Computed values

Q: What does r2SCAN+SOC give for Cl on the C site in MAX-phase Ti₂GaC (1 out of 8) (remark: doubtful)?
A: The substitution energy is 1.75 eV.

Q: What does DFT-PBEsol give for the (001) facet of orthorhombic Ba₂PbF₆ in Immm (slab thickness = 12.8 Å)?
A: The ionization potential is 5.33 eV.

Task: estimate the DFT-HSE06 result for the (11-20) surface of MgZn2SSe2 in P3m1 (8.0 Å film).
Answer: surface energy 0.38 J/m²

Q: What does DFT-r2SCAN give for the neutral Ag vacancy (5-fold site) in tetragonal SrAg₄ in I4/mmm (simulation box of 25 atoms)?
A: The mean outward shift of the defect site's first shell of neighbours is -0.173 Å and the largest shift of a host atom is 0.180 Å.

Q: What does DFT-HSE06 give for the (311) facet of L12 Pt₃Al (slab thickness = 3.5 Å) (remark: doubtful: the cells may differ in a second way, such as a distortion that only some of them made, so their differences needn't come from the stated change)?
A: The work function is 5.12 eV.

Q: What does r2SCAN+SOC give for a neutral H interstitial in NaCl-type lanthanum monosulfide (sulfur-rich, 32 atoms/cell) (remark: doubtful: it includes the strain energy of another functional's geometry)?
A: The defect formation energy is -0.10 eV.

Q: What does DFT-HSE06 give for an atomically thin sheet of cadmium bromide (CdBr₂)?
A: The lattice constant a is 4.033 Å and the height between the outermost atoms is 3.095 Å.

Q: What does PET-MAD-S 1.6+D3(BJ) (machine-learned potential) give for Ga on the B site (next to 3 P and 1 Sb) in orthorhombic B₃P₂Sb in Imm2 (1 out of 27)?
A: The substitution energy is 0.93 eV.

Task: estimate the DFT-PBEsol result for the (112̄0) facet of trigonal MgAuP in P3m1 (slab thickness = 8.2 Å).
Answer: surface energy 0.67 J/m²

Q: What does DFT-r2SCAN give for the (100) facet of tetragonal PdSn₄ in P4/nbm (slab thickness = 12.9 Å)?
A: The work function is 4.31 eV.

Q: What does HSEsol give for the (112̄0) facet of hexagonal ZnMoN₂ in P6₃mc (slab thickness = 4.3 Å)?
A: The ionization potential is 5.22 eV.

Q: What does DFT-r2SCAN give for the (010) facet of orthorhombic magnesium telluride (MgTe) in Pmmn (slab thickness = 14.0 Å)?
A: The surface energy is 0.27 J/m².

Task: estimate the DFT-r2SCAN result for a neutral Au interstitial in Ba2Au6Ge3 in P31m (33-atom cell, from the pure elements).
Answer: defect formation energy -0.25 eV

Task: estimate the DFT-r2SCAN result for hexagonal Pd₆InBi₂ in P6̄2m.
Answer: energy of formation -0.33 eV per atom

Q: What does DFT-r2SCAN give for the (112̄0) facet of trigonal Ti₃VAl₂N₂ in P3m1 (slab thickness = 7.3 Å)?
A: The density of states within about 0.2 eV of the Fermi level is 0.600 states/eV per atom.

Task: estimate the r2SCAN+D3(BJ) result for Se on the S site (site 8 of 8) in triclinic HfZr₂TiS₈ in P1 (1 out of 16).
Answer: lattice constant a 3.610 Å, lattice constant b 6.251 Å, lattice constant c 12.21 Å, mean distance from the doped site to its 3 nearest neighbours 2.661 Å and change in volume per atom 0.716 %

Task: estimate the DFT (LDA) result for monoclinic CsTiTeSe in Cc (remark: doubtful: it includes the strain energy of another functional's geometry).
Answer: energy of mixing from CsTiTe2 and CsTiSe2 in the C2/c structure 4.494 meV/atom

Task: estimate the PBEsol+SOC result for Ir on the Ti site in ilmenite-type zinc metatitanate (12.5% Ir-doped) (remark: doubtful).
Answer: net spin moment of the cell 0.236 μB, largest spin moment on one atom 0.138 μB and largest orbital moment on one atom, in size 0.304 μB

Q: What does r2SCAN+SOC give for the neutral Zn vacancy (site 3 of 4) in monoclinic Mg₃IrZn₈ in Cm (simulation box of 36 atoms) (remark: doubtful: a label or description may not fit the structure that was computed)?
A: The density of states within about 0.4 eV of the Fermi level is 0.233 states/eV per atom.

Task: estimate the HISS result for monoclinic In₃AlN₂As₂ in Cm.
Answer: density of states within about 0.4 eV of the Fermi level 0.054 states/eV per atom

Task: estimate the rSCAN result for the (010) surface of Tl2PdHgCl6 in C2/m (10.2 Å film) (remark: doubtful: it includes the strain energy of another functional's geometry).
Answer: surface energy 0.18 J/m²

Task: estimate the DFT-r2SCAN result for a (0001) film of Pt3Ag2 (about 12 Å thick, with Ru for the outermost Pt).
Answer: computed band gap 0.00 eV

Q: What does DFT (LDA) give for NiAl2O4 in I41/amd?
A: The density of states within about 0.4 eV of the Fermi level is 0.453 states/eV per atom, the spin polarisation near the Fermi level is -99.66 % and the largest spin moment on one atom is 1.580 μB.

Task: estimate the SCAN+rVV10 result for cubic RuZn₆ in Fm3̄m.
Answer: computed band gap 0.00 eV

Task: estimate the DFT-HSE06 result for a neutral W antisite on the Ru site in hexagonal W₂Ru₃Ir₃ in P6̄m2 (simulation box of 24 atoms).
Answer: density of states within about 0.4 eV of the Fermi level 0.431 states/eV per atom

Task: estimate the TASK result for an atomically thin sheet of tetragonal cobalt(II) telluride (CoTe) in P4/nmm (layer count 4).
Answer: density of states within about 0.2 eV of the Fermi level 0.930 states/eV per atom

Task: estimate the r2SCAN+rVV10 result for the (001) surface of Sc4FeTe in C2/c (10.1 Å film) (remark: doubtful: it includes the strain energy of another functional's geometry).
Answer: surface energy 1.51 J/m²

Task: estimate the DFT-PBEsol result for In on the Pd site in tetragonal CaPdAl₆ in P4/mmm (1 out of 4).
Answer: substitution energy 2.98 eV

Q: What does DFT-PBEsol give for rhombohedral Pt₃Cu₄Al in R3m?
A: The elastic constant C33 is 309.3 GPa, the elastic constant C44 is 50.74 GPa, the Poisson's ratio (Hill average) is 0.342, the longitudinal speed of sound in a polycrystal is 4.622 km/s, the transverse speed of sound in a polycrystal is 2.265 km/s and the elastic Debye temperature is 319.4 K.

Task: estimate the DFT-PBEsol result for the (001) facet of orthorhombic Zr₆N₂O in Pnnm (slab thickness = 4.9 Å).
Answer: density of states within about 0.2 eV of the Fermi level 0.650 states/eV per atom

Q: What does r2SCAN+rVV10 give for a neutral Si antisite on the Co site in monoclinic CoAlSi in P2₁/m (relative to the pure elements, supercell of 36 atoms) (remark: doubtful: it includes the strain energy of another functional's geometry)?
A: The defect formation energy is 2.12 eV.

Q: What does DFT-PBEsol give for trigonal In₃Sb₂ in P3̄m1?
A: The volume is 29.6 Å³ per atom.